Simulation summary

We ran DFT-r2SCAN on ZnS (P63mc, #186) (pressurized to 2.5 GPa) and found that its ΔV/V is -2.933 %.

We ran MACE-MPA-0 (machine-learned potential) on Ta5Mo3 (P4/mmm, #123) and found that its ΔHf is -0.17 eV atom⁻¹.

We ran r2SCAN+rVV10 on MnPt5 (Cmmm, #65) and found that its net magnetic moment μ is 0.87 Bohr magnetons per atom.

We ran BLYP on GaNbO4 (I-4) and found that its ΔHf is -2.40 eV atom⁻¹.